First-principles data

- IrO2 (P4_2/mnm), vacancy-assisted Co migration, Ir-site species + V_Ir pair, chemical-potential range cut off by elemental precipitation or spontaneous vacancies, stability against other compounds not imposed: PBEsol on r2SCAN geometries (remark: the same calculation in r2SCAN missed its lab check; a lower path may be missing; diffusion in real samples may be far faster) activation energy of diffusion with equilibrium vacancies (Ir-rich) 7.17 eV, activation energy of diffusion with equilibrium vacancies (O-rich) 4.51 eV
- MgO (Fm-3m), Ga on Mg's site next to interstitial H, charge -1, spin 1/2, about C3v symmetry, nucleus: Ga with 1 H at 1.61 Å, part of the defect and with the most spin: DD-PBE0 on HSE06 geometries (remark: this charge is never the stable one) quadrupole coupling eQVzz/h of ⁶⁹Ga -52.0 MHz, net spin on the atom (in its Voronoi cell) 0.422 electrons
- baddeleyite-type HfO2, Sc–W defect pair (Sc_Hf–W_Hf), charge +2, spin 1/2, about C1 symmetry, nucleus: O with 3 Hf at 2.03 to 2.16 Å, 2.75 Å from the atom with the most spin: r2SCAN on HSE06 geometries quadrupole coupling eQVzz/h of ¹⁷O -1.54 MHz, net spin on the atom (in its Voronoi cell) 0.081 electrons
- polar orthorhombic (Pca21) ZrO2 with Sn on 6.25% of the cation sites, (001)-oriented film, ε = +2% (biaxial), one Zr30Sn2O64 special quasirandom structure, monodomain, x1 along the long cell axis, x3 along P referenced to fluorite: r2SCAN+rVV10 (remark: not checked against measurements) piezoelectric constant d33,f of a clamped film (along its normal) -7.16 pm/V
- anatase (TiO2), Al incorporated on the Ti sublattice, spin magnetic moments of 1 and 0 μB in charge states 0 and -1, respectively: DFT-HSE06 (remark: the same atoms are lower as another defect) mass-weighted displacement ΔQ between the charge states (0/-1) 2.25 amu^½ Å, largest displacement of an atom between the charge states (0/-1) 0.21 Å
- a-HfO2/a-In2O3 stack, O atom (bonded to 1 H at 0.97 Å and 2 In at 2.10 to 2.22 Å; bonded to the added H; 3.0 Å into the amorphous In2O3 from the interface) at Al on In's site with added H (charge +1; 3.5 Å into the amorphous In2O3 from the interface) in a stack: HSE06 ΔSCF (remark: atoms' shifts narrowly missed their lab check; one small model of the interface; includes a wider rearrangement of the stack) core-level O 1s binding-energy shift (relative to the same atom without the defect) 2.09 eV
- Mo(NH2)2F4 + NH3 → Mo(NH2)3F3 + HF (gas-phase protonolysis): CCSD(T)//ωB97X-D3(BJ) (remark: the same calculation in ωB97M-V missed its lab check on activation energies; its basis overbinds saddles with such heavy atoms, so the barrier is probably too low) activation enthalpy at 298 K (from separated reactants, singlet path) 47.7 kJ/mol
- a-InGaZnO (In:Ga:Zn = 5:1:6), O atom (bonded to 4 Zn; 3.14 Å from the defect) at interstitial H (charge -1; as a hydroxyl; nearest metals In at 2.7 Å, Zn at 2.7 Å, Ga at 2.8 Å, Zn at 2.8 Å and Zn at 3.3 Å): HSE06 on r2SCAN geometries (remark: such values missed their lab check; a learned potential made the glass; it may ionize in a larger cell; metals trap two of the electrons, and in HSE06 such forms are almost never as stable as charge +1) quadrupole coupling C_Q of ¹⁷O 3.25 MHz